First-principles data

| crystal | space group | case | measured | theory | remark | heat of formation [eV/atom] |
|---|---|---|---|---|---|---|
| TiSiC$_{2}$ | P6$_{3}$mc, hexagonal | - | - | rSCAN | doubtful: it includes the strain energy of another functional's geometry | -0.2 |
| ZrPtSe2Te2 | - | sheet | - | r2SCAN | - | -0.8 |
| Zr$_{2}$GeO$_{3}$ | P$\bar{6}$m2, hexagonal | - | - | LDA | - | -2.3 |
| In2GaN3 | Imm2 | - | - | LDA | - | -0.4 |
| Mg4CdHgAs4 | Pm | - | - | PBEsol | - | -0.4 |
| orthorhombic GeS | - | - | formation enthalpy -69 kJ/mol (298 K) | r2SCAN | doubtful: it includes the strain energy of another functional's geometry | -0.2 |
| FeLiS$_{2}$ | C2/m, monoclinic | - | - | PBEsol | not the ground state | -0.8 |
| InZr$_{2}$Si | P6$_{3}$/mmc, hexagonal | - | - | MACE-MPA-0 (machine-learned potential) | - | -0.5 |
| PbCs$_{2}$O$_{3}$ | Cmcm, orthorhombic | - | - | PBEsol | - | -1.3 |
| MoZrCN | R3m, rhombohedral | - | - | PBEsol | doubtful: it includes the strain energy of another functional's geometry | -1.0 |
| Li$_{2}$SbAsO$_{6}$ | R$\bar{3}$, rhombohedral | R$\bar{3}$-ordered, unlike-pair fraction 0% | - | PBEsol | - | -1.6 |
| CsRbGeI6 | F-43m | - | - | MACE-MPA-0 (machine-learned potential) | - | -0.9 |
| CdCsIBr$_{2}$ | P4/mmm, tetragonal | - | - | r2SCAN+D3(BJ) | doubtful: it includes the strain energy of another functional's geometry | -1.5 |
| ordered Hf$_{0.5}$Zr$_{0.5}$N | P3m1, trigonal | - | - | PBE | - | -1.7 |
| W2S3Se | P3m1 | - | - | PBE | doubtful: it includes the strain energy of another functional's geometry | -0.7 |
| GeSi3 | P2/m | - | - | PET-OMAD-S (machine-learned potential) | - | 0.0 |
| ordered Ta$_{0.5}$Nb$_{0.5}$Sb | P1, triclinic | P1-ordered, unlike-pair fraction 56% | - | PBEsol | - | -0.1 |
| MnPS$_{3}$ | C2/m, monoclinic | - | - | PBE | doubtful: it includes the strain energy of another functional's geometry | -0.4 |
| Cr4Sn2O9F2 | C2/m | - | - | PBE+U | - | -2.0 |
| ZrSiGe$_{2}$ | P3m1, trigonal | - | - | PBEsol | - | 0.3 |
| ordered AlP$_{0.4}$As$_{0.6}$ | Imm2, orthorhombic | - | - | r2SCAN+D3(BJ) | doubtful: it includes the strain energy of another functional's geometry | -0.7 |
| Sn$_{3}$HfO$_{8}$ | P$\bar{4}$m2, tetragonal | - | - | PBE | - | -1.9 |
| WTaS$_{4}$ | P$\bar{6}$m2, hexagonal | - | - | LDA | doubtful: it includes the strain energy of another functional's geometry | -1.1 |
| NiScSr$_{3}$O$_{6}$ | R$\bar{3}$c, rhombohedral | - | - | PBE+U | - | -2.9 |